Simulation summary

PBEsol predicts that a Cd dopant on an In site in Y2ScInN4 (space group #12) (on 1 of 4 sublattice sites) has a substitutional energy of 1.51 eV.
HSE06 predicts that a Sn dopant on a Ge site in GeO2 (germania) (space group #46) (25% Sn substitution) (remark: doubtful: two programs disagree under PBEsol) has an a-axis length of 11.18 Å and a unit cell dimension b of 8.688 Å.
r2SCAN predicts that a neutral Si monovacancy in thenardite-type cadmium orthosilicate (28 atoms per supercell) has a total spin moment ms of the cell of 4 μ_B and a largest single-site spin moment (m_max) of 0.904 μ_B.
rVV10 predicts that FeGeOSe (space group #29) (remark: not the ground state) has a ΔHf of -0.59 eV/atom.